SrNiO3 (I4/mcm) (no spin) was studied in DFT (r2SCAN), where its density equals 5.94 g/cm³, its cohesive energy equals 4.73 eV/atom and its states at Fermi level equals 0.674 per eV per atom. Within r²SCAN+U, Mn2HfMoO6 (R3) is found to have a largest atomic moment of 4.17 μB, a magnetisation of 0.20 T and a lead of parallel spins over the best other order of -47 meV per magnetic atom. Within DFT (r2SCAN), KMgScF6 (P4mm) is found to have a density of 2.81 g/cm³ and a cohesive energy of 5.16 eV/atom. cesium hexafluorotitanate (Cs2TiF6) (Fm-3m) was studied in hybrid DFT (HSE06), where its computed least direct gap equals 7.35 eV. Within DFT (r2SCAN), Na3Tl2OsO6 (C2/m) is found to have a volume of 14.1 Å³ per atom. Within DFT (PBE), LuSbO4 (Cmmm) is found to have a volume of 13.3 Å³ per atom. LiLuO2 (I4_1/amd) was studied in PBEsol, harmonic, where its lowest optical phonon at Γ (negative if imaginary) by PBEsol equals 120 cm⁻¹, its highest phonon at Γ without the LO shift by PBEsol equals 515 cm⁻¹, its lowest phonon among the waves that double the cell (negative if imaginary) by PBEsol equals 64 cm⁻¹, its most imaginary phonon (negative, or 0 if there is none) by PBEsol equals 0 cm⁻¹, its top of the phonon spectrum by PBEsol equals 681 cm⁻¹ and its mean phonon frequency by PBEsol equals 295 cm⁻¹. Li2As (Fm-3m) was studied in DFT (r2SCAN), where its density equals 2.69 g/cm³, its energy above competing phases equals 230 meV/atom, its cohesive energy equals 2.52 eV/atom and its states at Fermi level equals 0.71 per eV per atom. Within DFT (r2SCAN), Li2Cr2Si2O11 (P1) is found to have a density of 2.45 g/cm³, an energy above competing phases of 18 meV/atom and a cohesive energy of 5.32 eV/atom. ReTcBr8 (Pc) was studied in r²SCAN+rVV10, where its largest atomic moment equals 1.85 μB and its magnetisation equals 0.00 T. Within r²SCAN+rVV10, NaTi6H2Cl14 (P-3m1) (remark: the magnetic order is undecided) is found to have a largest atomic moment of 0.82 μB, a magnetisation of 0.07 T, a size of the spin polarisation at Fermi level of 99 % and a lead of parallel spins over the best other order of -23 meV per magnetic atom. Lu2MgTiO6 (Ibca) was studied in r²SCANh, where its net moment equals 0.00 μB per atom.